Computed values

wurtzite GaN in P63mc, B on Ga's site next to Ca on Ga's site, charge 0, spin 1/2, about Cs symmetry, nucleus: Ga with 4 N at 1.95 Å, 3.46 Å from the atom with the most spin by PBEsol on HSE06 geometries (remark: the isotropic part lacks core polarization) => isotropic ⁶⁹Ga hyperfine coupling a -14.5 MHz, axial ⁶⁹Ga hyperfine coupling b (A∥ = a + 2b) 0.61 MHz
beta-Ga2O3 in C2/m, Be on Ga's site next to Cl on O's site, charge +1, spin 1/2, on the Ga site with 4 O at a mean 1.84 Å and the O site with 3 Ga at a mean 1.91 Å, about C1 symmetry, nucleus: Ga with 4 O at 1.82 to 1.88 Å, 3.27 Å from the atom with the most spin by r²SCAN on HSE06 geometries (remark: the isotropic part lacks core polarization; in a test radical the isotropic part was over 25% off the all-electron value) => isotropic ⁶⁹Ga hyperfine coupling a -40.6 MHz, axial ⁶⁹Ga hyperfine coupling b (A∥ = a + 2b) 0.74 MHz
zinc-blende GaAs in F-43m, Ga on As's site next to S on As's site, charge 0, spin 1/2, about C1 symmetry, nucleus: Ga with 1 Ga at 2.37 Å and 3 As at 2.46 to 2.47 Å, 2.37 Å from the atom with the most spin by r²SCAN on HSE06 geometries (remark: sensitive to the k-mesh; rough, as it's sensitive to the k-mesh; the isotropic part lacks core polarization; in a test radical the isotropic part was over 25% off the all-electron value) => isotropic ⁶⁹Ga hyperfine coupling a -43.1 MHz, axial ⁶⁹Ga hyperfine coupling b (A∥ = a + 2b) 0.43 MHz
zinc-blende GaP in F-43m, cubic, Mg–O defect pair (Mg_Ga–O_P), charge -1, spin 1/2, about Cs symmetry, nucleus: Ga with 4 P at 2.35 to 2.36 Å, 3.87 Å from the atom with the most spin, mean of 2 alike by DD-PBE0 on HSE06 geometries (remark: the isotropic part lacks core polarization) => isotropic ⁶⁹Ga hyperfine coupling a 144 MHz, axial ⁶⁹Ga hyperfine coupling b (A∥ = a + 2b) 5.98 MHz